First-principles data

a-InGaZnO4 (low density, 5.24 g/cc), Ga atom (bonded to 4 O; 2.78 Å from the defect) at an O vacancy holding one H (charge -1; as H on metal; the missing O was bonded to 2 In and 2 Zn; nearest metals In at 1.7 Å, Zn at 1.8 Å, In at 2.1 Å, Zn at 2.3 Å and Ga at 3.4 Å)
functional: HSE06 on r²SCAN geometries
remark: such values missed their lab check; a learned potential made the glass; it may ionize in a larger cell; metals trap two of the electrons, and in HSE06 such forms are almost never as stable as charge +1
gallium-71 quadrupolar coupling C_Q: 26.5 MHz

amorphous oxide with a metal composition of In:Ga:Zn = 1:2:1, Ga atom (with a share of the trapped electrons; neighbours O at 1.88, 1.91, 1.98 and 2.15 Å; nearest metal In at 2.79 Å; 3.64 Å from the defect) at interstitial H (charge -1; as a hydroxyl; nearest metals Zn at 2.5 Å, Zn at 2.5 Å, Zn at 2.5 Å, Ga at 3.2 Å and Ga at 3.2 Å)
functional: LAK on r²SCAN geometries
remark: such values missed their lab check; a learned potential made the glass; metals trap two of the electrons, and in HSE06 such forms are almost never as stable as charge +1; includes a lasting rearrangement of the glass; the sign means little, as η is near 1
gallium-71 quadrupolar coupling C_Q: -10.3 MHz
asymmetry parameter of the nuclear quadrupole interaction: 0.95

amorphous Ga2O3, Ga atom (neighbours O at 1.87, 1.91, 1.91 and 2.00 Å; H at 1.74 Å; nearest metal Ga at 2.86 Å; 1.74 Å from the defect) at an O vacancy holding one H (charge +1; as H on metal; the missing O was bonded to 3 Ga; nearest metals Ga at 1.8 Å, Ga at 1.9 Å, Ga at 2.4 Å, Ga at 3.3 Å and Ga at 3.6 Å)
functional: LAK on r²SCAN geometries
remark: such values missed their lab check; a learned potential made the glass; the sign means little, as η is near 1
gallium-71 quadrupolar coupling C_Q: 16.6 MHz
asymmetry parameter of the nuclear quadrupole interaction: 0.91

amorphous indium-gallium oxide (1:1 In:Ga), Ga atom (bonded to 5 O; 2.16 Å from the defect) at an O vacancy holding one H (charge +1; as H on metal; the missing O was bonded to 1 In and 2 Ga; nearest metals Ga at 1.8 Å, Ga at 2.2 Å, In at 2.5 Å, Ga at 2.8 Å and In at 3.6 Å)
functional: HSE06 on r²SCAN geometries
remark: such values missed their lab check; a learned potential made the glass
gallium-71 quadrupolar coupling C_Q: 29.3 MHz

amorphous gallium-zinc oxide (5:1 Ga:Zn), Ga atom (bonded to 4 O; 3.80 Å from the defect) at an O vacancy holding one H (charge -1; as H on metal; the missing O was bonded to 3 Ga; nearest metals Ga at 1.6 Å, Ga at 1.8 Å, Ga at 2.1 Å, Ga at 3.4 Å and Ga at 3.4 Å)
functional: HSE06 on r²SCAN geometries
remark: such values missed their lab check; a learned potential made the glass; metals trap two of the electrons, and in HSE06 such forms are almost never as stable as charge +1
gallium-71 quadrupolar coupling C_Q: -20.4 MHz